Simulation summary

| Formula | Symmetry | Case | Functional | Remark | Result |
|---|---|---|---|---|---|
| Sn3Ge3Si | Cm, No. 8 | - | optB88-vdW | - | density of electronic states g(E) within roughly 0.4 eV on either side of the Fermi level 0.088 states/eV per atom |
| V5Rh4Pd | P4/mmm, No. 123 | - | optB86b-vdW | - | density of electronic states g(E) within roughly 0.4 eV on either side of the Fermi level 1.084 states/eV per atom |
| Ni6In2N | Fm-3m, No. 225 | - | r2SCAN | doubtful: the average over energy may be far from the value at the Fermi level itself, and can even change the other way | density of electronic states g(E) within roughly 0.4 eV on either side of the Fermi level 0.579 states/eV per atom |
| VCuGa2 | P4/mmm, No. 123 | neutral vanadium on the Cu site, 32-atom simulation cell | WC | - | density of electronic states g(E) within roughly 0.4 eV on either side of the Fermi level 0.519 states/eV per atom |
| L12 TiRh3 | - | Pd on the Rh site (Pd_Rh), sublattice concentration 1/24 | rev-vdW-DF2 | - | density of electronic states g(E) within roughly 0.4 eV on either side of the Fermi level 0.860 states/eV per atom |
| MgTi3N | R-3m | Hf substituting for Ti, 1 in 21 | PBEsol | - | density of electronic states g(E) within roughly 0.4 eV on either side of the Fermi level 0.716 states/eV per atom |
| BaMgAu2Zn2 | C2/m, No. 12 | neutral O interstitial (O_i), 24-atom simulation cell | r2SCAN | - | density of electronic states g(E) within roughly 0.4 eV on either side of the Fermi level 0.355 states/eV per atom |
| Al2B4SbAs5 | Cm | - | r2SCAN | - | density of electronic states g(E) within roughly 0.4 eV on either side of the Fermi level 0.117 states/eV per atom |
| TaNbW2Co12 | P3m1, No. 156 | - | BEEF-vdW | - | density of electronic states g(E) within roughly 0.4 eV on either side of the Fermi level 0.925 states/eV per atom |
| AgAuAl | Fmm2, No. 42 | - | GAM | doubtful: it relaxed to a cell whose proportions differ from the given one's by over 8% | density of electronic states g(E) within roughly 0.4 eV on either side of the Fermi level 0.261 states/eV per atom |
| Ni4Si | I4/m, No. 87 | Zn on the Ni site (Zn_Ni), doped with 25% zinc | PBEsol | - | density of electronic states g(E) within roughly 0.4 eV on either side of the Fermi level 0.503 states/eV per atom |
| Sc15TaAg8Zn8 | I4mm, No. 107 | - | WC | - | density of electronic states g(E) within roughly 0.4 eV on either side of the Fermi level 0.910 states/eV per atom |
| Fe6Co3Pt4Ni3 | Cmmm, No. 65 | Cr on the Fe site (Cr_Fe) (next to 2 Co, 4 Fe, 2 Ni and 4 Pt), sublattice concentration 1/12 | SOGGA11 | doubtful | density of electronic states g(E) within roughly 0.4 eV on either side of the Fermi level 0.993 states/eV per atom; degree of spin polarisation around EF -43.52 %; net spin magnetic moment per cell 43.88 μ_B; largest local magnetic moment (spin contribution) 2.785 μ_B |
| La6SbTe3S2 | C2/m | P substituting for S, 1 in 6 | HSE06 | - | density of electronic states g(E) within roughly 0.4 eV on either side of the Fermi level 0.396 states/eV per atom |
| Sc6PtP2Se3 | P-1 | - | PBEsol | - | density of electronic states g(E) within roughly 0.4 eV on either side of the Fermi level 0.471 states/eV per atom |
| Hf3ZrCN2 | R3m, No. 160 | Cl on the N site (Cl_N) (next to 6 Hf), sublattice concentration 1/8 | HSE06 | - | density of electronic states g(E) within roughly 0.4 eV on either side of the Fermi level 0.337 states/eV per atom |